1. amorphous InGaZnO<sub>4</sub> with a low mass density of 5.53 g cm⁻³, In atom (bonded to 5 O at 2.03 to 2.16 Å), defect-free, quenched sample 8: DFT (r2SCAN) (remark: such values missed their lab check, which had only other elements; a learned potential made the glass; the sign means little, as η is near 1) quadrupole coupling C_Q of ¹¹⁵In -196 MHz, field-gradient asymmetry η 0.95